First-principles data

Compound, Functional, Remark, Result
"P-3m1 La2O3(0001) on Pnma SrGd2O4(100), fit 2", r²SCAN+rVV10, -, work of separation 1.04 J/m²; shortest distance across 2.36 Å; interface dipole 1.22 eV
cubic KCl(100)/rhombohedral RbLaO2(0001), r²SCAN+rVV10, -, work of separation 0.137 J/m²; shortest distance across 3.36 Å; interface dipole 0.00919 eV
rock-salt NaI(100)/tetragonal RbN3(001), r²SCAN+rVV10, -, work of separation 0.371 J/m²; shortest distance across 2.52 Å; interface dipole -0.00690 eV
cubic CdS(110)/monoclinic As2Se3(010), r²SCAN+rVV10, -, work of separation 0.370 J/m²; shortest distance across 3.26 Å; interface dipole 0.455 eV
fcc Ag(111)/monoclinic La2Si2O7(001), r²SCAN+rVV10, this method failed a lab check: work of separation, work of separation 0.660 J/m²
tetragonal SnO2(110)/cubic BaSe(100), r²SCAN+rVV10, -, work of separation 0.784 J/m²; shortest distance across 2.95 Å; interface dipole 1.40 eV
trigonal SiO2(01-11)/cubic C(110), r²SCAN+rVV10, -, work of separation 1.58 J/m²; shortest distance across 1.41 Å
cubic LiCl(100)/hexagonal InN(10-10), r²SCAN+rVV10, -, work of separation 0.851 J/m²; shortest distance across 1.96 Å; interface dipole -0.330 eV
rock-salt LiF(100)/orthorhombic BaSiO3(001), r²SCAN+rVV10, -, work of separation 0.544 J/m²; shortest distance across 1.90 Å; interface dipole 0.518 eV
delafossite CuCrO2(1-102)/orthorhombic BaZnOS(010), r²SCAN+rVV10, -, work of separation 1.18 J/m²; shortest distance across 2.48 Å; interface dipole 0.000267 eV
orthorhombic LaFeO3(100)/perovskite YScO3(100), r²SCAN+rVV10, -, work of separation 2.88 J/m²; shortest distance across 2.03 Å; interface dipole 0.217 eV
Fm-3m LiBr(100) on C2/m Ga2O3(100), r²SCAN+rVV10, -, work of separation 0.312 J/m²; shortest distance across 2.06 Å; interface dipole 0.0611 eV
4H SiC(10-10) on I41/a SrAu2O4(100), r²SCAN+rVV10, -, work of separation 4.21 J/m²; shortest distance across 1.35 Å; interface dipole -0.0323 eV
rhombohedral Sr3P2O8(0001)/cubic CdTe(111)B, r²SCAN+rVV10, -, work of separation 0.755 J/m²; shortest distance across 2.27 Å; interface dipole -2.11 eV
Nb(110) on ZrO2(100) (polar orthorhombic hafnia structure), r²SCAN+rVV10, this method failed a lab check: a work of adhesion's change between two substrates, work of separation 2.41 J/m²; work of adhesion (at most twice the metal's surface energy) 2.41 J/m²; contact angle 91.5 degrees
Fm-3m MgS(100) on P-4m2 AlInP2(001) [zincblende (100)], r²SCAN+rVV10, -, work of separation 0.489 J/m²; shortest distance across 2.63 Å; interface dipole -0.528 eV